Q: What does DFT (PBEsol) give for Rh5Ni in P4/mmm?
A: The C33 is 410.6 GPa, the C44 is 199.8 GPa, the ν_VRH is 0.266, the polycrystalline longitudinal sound velocity is 6.367 km/s, the S-wave velocity of the polycrystalline material is 3.593 km/s and the Debye temperature derived from elastic moduli is 505.9 K.

Task: estimate the DFT-LDA result for InAlS2 in Ima2, No. 46.
Answer: heat of formation -0.9 eV/atom